compound & space group & system & theory & remark & result \\
\hline
gas-phase ion-pair formation e⁻ + SnCl2(OEt) → SnCl2⁻ + OEt⁺ (rearranged) + e⁻ & - & - & PBE0-D3(BJ)//ωB97X-D3(BJ) & not checked against measurements & thermodynamic threshold energy at 0 K 6.03 eV \\
(3-dimethylaminopropyl)dimethylindium adsorbed on α-cristobalite SiO2(101) with 4.9 single silanols per nm² & - & molecular adsorption, coverage 0.61 nm⁻² & r²SCAN+rVV10 & - & closest-contact distance between adsorbate C and surface H atoms not bonded to each other 2.27 Å; largest adsorption-induced change in In-N bond length -0.022 Å; largest adsorption-induced change in In-C bond length 0.020 Å \\
diamond cubic Si & Fd-3m & Zn on Si's site next to interstitial H, charge -1, Cs symmetry & RPBE at r²SCAN's lattice & - & length of the H–Si bond at the defect center in a supercell of 64 lattice sites with single-k-point sampling 1.525 Å \\
surface-bound Si(CH3)(OC(CF3)(CHC(CF3)(O))) on Ir(111) & - & - & rev-vdW-DF2 & - & closest Si(ads)–Ir(surf) contact 2.36 Å; closest C(ads)–Ir(surf) contact 2.13 Å; closest O(ads)–Ir(surf) contact 2.00 Å; carbon–silicon bond length in the adsorbate 1.86 Å; silicon–oxygen bond length in the adsorbate 1.68 Å; d_max(O-C) within the adsorbate 1.41 Å \\
gaseous As(NH2)2⁺ & - & singlet, cation of: diamidoarsenic & ωB97X-D3(BJ) & - & arsenic–nitrogen distance (centre to ligand) 1.739 Å; N–As–N angle 101 deg \\
amorphous oxide with a metal composition of In:Ga:Zn = 2:1:1 & - & Zn atom (neighbours O at 1.94, 2.02 and 2.02 Å; nearest metal Zn at 2.88 Å; 1.87 Å from the defect) with the most spin in its sphere at an O vacancy (charge +1; the missing O was bonded to 2 In and 2 Zn; nearest metals Zn at 1.9 Å, Zn at 2.0 Å, In at 2.4 Å, In at 2.5 Å and Ga at 3.3 Å) & LAK on r²SCAN geometries & a learned potential made the glass; it may ionize in a larger cell; this form is never the stable one in HSE06 & atomic s spin population ρs in the PAW sphere 0.083 electrons; p-projected spin density integrated over the atomic PAW sphere 0.047 electrons; d contribution to the atomic spin moment inside the PAW sphere -0.004 electrons \\
gas-phase abstraction reaction of H atoms with WCl6 to give WCl5 and HCl & - & - & ωB97M-V//ωB97X-D3(BJ) & this method missed its lab check on activation energies; a lower saddle may exist; strong spin-orbit coupling is left out & H(TS) − H(separated reactants) at 298 K on the doublet (S = 1/2) surface 5.9 kJ mol⁻¹ \\
anatase TiO2 supercell of 8 formula units with 1 La substituting for Ti and 1 F for O & - & space group Cm, lowest-energy configuration sampled, fully relaxed at zero pressure & r²SCAN+rVV10 & not checked against measurements & smallest unit cell dimension 3.770 Å; length of the second-longest cell vector 3.776 Å; maximum cell edge length, max(a, b, c) 10.361 Å; volume per formula unit 36.87 Å3; maximum atomic displacement from ideal positions 0.85 Å \\
sapphire (Al2O3) & - & As at the Al position (As_Al), charge -1, spin 1/2, about C3 symmetry, nucleus: Al with 6 O at 1.87 to 1.98 Å, 3.19 Å from the atom with the most spin & r²SCAN on HSE06 geometries & the isotropic part lacks core polarization & ²⁷Al isotropic hyperfine coupling constant -7.08 MHz; ²⁷Al dipolar hyperfine coupling b (A∥ = a_iso + 2b) 0.89 MHz \\
initially clean monoclinic HfO2(-111) with 1.5 HCl per nm² adsorbed & - & 1.31 nm² surface cell & r²SCAN+rVV10 & - & Q_Bader (mean) of added H bound to 1 O 0.60 e; mean length of the H-O bonds formed by added H with O coordination number 1 0.963 Å \\
Rh & No. 225 & substitutional-interstitial Al-C pair (Al on the Rh site), 2.17 Å pair in a 108-site cell, 4 host atoms common to both first shells, C–Rh coordination number 5 & DFT (r2SCAN) & - & change in relaxation volume upon pair formation -0.2 Å3; maximum host-atom displacement 0.14 Å; Al Bader charge 2.11 e; minimum Al-Rh distance 2.59 Å; distance of the aluminum atom from its nominal lattice position 0.16 Å; C Bader charge -0.82 e \\
SiH3I(ads) → SiH3(ads) + I(ads) on Si-terminated TaSi2(10-12) & - & - & rev-vdW-DF2 & it probably has a faster way to split; the saddle is mainly another motion than the bond's breaking & transition-state Si–I bond length for the bond being broken 2.51 Å; magnitude of the TS imaginary frequency with the slab atoms held fixed 36 1/cm; net Bader charge on the adsorbate in the activated complex 0.00 e; ZPE correction to the forward barrier -0.02 eV \\
amorphous SiOCN with 11 at.% H (Si40O40N18C10H14 model) & - & reaction Si-N + H2O → Si-OH + H-N of one molecule with one Si-N bond, one representative scissile bond of 1.72 Å making angles of 122° and 127° at N, first shells: 2 O and 2 N around the attacked Si, 3 Si around the leaving N & r²SCAN+rVV10 & barely checked against measurements; the glass is a bond-switching model; probably about 0.2 eV too low, to judge by coupled cluster on molecules; the attacked bond doesn't fully break & ETS (vs. free gas + empty glass) 1.27 eV; E_act with respect to the molecule's most favorable state next to the bond 1.67 eV \\
amorphous oxide with a metal composition of In:Ga:Zn = 10:1:1 & - & O atom (bonded to 3 In; 2.55 Å from the defect) at an O vacancy (charge +2; the missing O was bonded to 3 In; nearest metals In at 2.3 Å, In at 2.3 Å, In at 2.5 Å, In at 3.1 Å and In at 3.2 Å) & LAK on r²SCAN geometries & such values missed their lab check; a learned potential made the glass & nuclear quadrupole coupling constant C_Q of ¹⁷O 4.41 MHz \\
reaction Co(acac)3(g) + 2 SiH3CH3(g) → CoSi2(s) + 2 CH3CCH(g) + 3 CH2CO(g) + C2H4(g) + 3 CO(g) + 15/2 H2(g) & - & acac: acetylacetonate & optB88-vdW//rev-vdW-DF2 & this method missed its lab check, putting depositions too far uphill & ΔE_rxn (electronic) 13.82 eV; reaction free energy ΔG(T = 200 °C, pi = 1 bar for each gas) 2.65 eV; reaction free energy ΔG(T = 300 °C, pi = 1 bar for each gas) 0.69 eV; reaction free energy ΔG(T = 400 °C, pi = 1 bar for each gas) -1.28 eV \\
TaPd2 & No. 71 & r²SCAN geometry, a < b < c setting & r²SCAN + Boltzmann transport with a constant mean free path & this method missed its lab check; the mean Hall coefficient's sign depends on the scattering that is assumed; so anisotropic that a polycrystal's value can lie far from the mean & ordinary RH at 295 K (H ∥ a, low-field limit, negative if electron-like) -0.032 ×10⁻¹⁰ m³/C; initial slope dρ_H/dB of the ordinary Hall resistivity for B ∥ b at 295 K (negative if electron-like) -1.90 ×10⁻¹⁰ m³/C; ordinary Hall coefficient R0 in the low-field limit (T = 295 K, H ∥ c, negative for electrons) 0.233 ×10⁻¹⁰ m³/C; ordinary RH at 295 K (low-field limit, directional average, negative if electron-like) -0.566 ×10⁻¹⁰ m³/C \\